formula, space group, functional, result
Tl2CsH3F6, "C2/m, no. 12", DFT-PBEsol, mean distance from Cs to its 6 nearest neighbours 2.976 Å; mean distance from Tl to its 6 nearest neighbours 2.775 Å
CsKScInO4, P-1, DFT-HSE06, mean distance from Cs to its 6 nearest neighbours 2.894 Å